Crystal, Symmetry, System, Functional, Remark, Result
elemental ruthenium, P6₃/mmc, "constant hydrostatic P = 8 GPa, tension ∥ [0001], other σij relaxed, σ and ε referenced to the state under P alone", RPBE, not checked against measurements; in r2SCAN an instability sets in before the peak, "theoretical tensile strength, taken at the first true-stress peak 52.8 GPa; nominal tensile strain at the stress maximum 17.5 %"
gallium monoarsenide, F-43m, "ordered alloy formed by replacing 1 out of every 8 Ga atoms with Si, cell formula Ga₇SiAs₈, SG F-43m, charge 0, tensile axis [111], other σij = 0", RPBE, not checked against measurements; earlier instabilities weren't tested, "theoretical tensile strength, taken at the first true-stress peak 8.74 GPa; nominal tensile strain at the stress maximum 15 %; relative change in theoretical tensile strength σth vs. the pure host -8.7 %"
Cu, Fm-3m, "in tension along [210], other stresses relaxed", PBEsol, the same calculation in r2SCAN missed its lab check, "theoretical tensile strength, taken at the first true-stress peak 6.32 GPa"
Si, Fd-3m, "ordered alloy with Sn on 1 of 8 Si sites, neutral Si7Sn cell of symmetry P-43m, in tension along [111], other stresses relaxed", HSE06 on r2SCAN geometries, "not checked against measurements; a rough estimate, from a coarse k-mesh; earlier instabilities weren't tested", tensile σ_ideal (estimated at r2SCAN ε_peak) 19.6 GPa
Si substituting for Mo at the Σ5 (310)[001] symmetric tilt grain boundary in bcc Mo, -, "coverage of 1 Si per 0.31 nm² of grain boundary, strained in tension perpendicular to the boundary at 0 K without Poisson contraction, 52-site bicrystal supercell with a smallest lateral dimension of 5.2 Å and boundaries separated by 13 Å", r2SCAN, not checked against measurements; usually a few % past an instability, ideal tensile strength σ_max (peak normal stress) 29.6 GPa